## V_O near the interfaces of a Hf₀.₅Zr₀.₅O₂/SiO₂ bilayer on Si(001), a-SiO₂ on the top Si(001) face, 2.2 Å into the SiO₂ from interface 1, site coordination 2 Si
DFT-HSE06 results
remark: one site in one model; this method missed its lab check
isotropic Si-29 hyperfine coupling of the atom with the most spin (charge state +1): -1263.9 MHz

## F- and NH-containing amorphous Si₃N₄ after atomic rearrangement, one impact of a neutral 25 eV Ar atom, incident along the normal, aimed at a point 0.1 Å from the highest Si atom, on a line that passes 0.69 Å from F 0.6 Å above the top and 0.10 Å from Si 0.8 Å below the top, slab at 0 K
r²SCAN molecular dynamics results
remark: one trajectory, not a mean; a learned potential made the glass
kinetic energy of the atoms that stay (at the run's end, after 308 fs): 6.27 eV
gain in potential energy (at the run's end, after 308 fs): 9.60 eV
energy carried off by the damping that stands for the surrounding solid (at the run's end, after 308 fs): 6.63 eV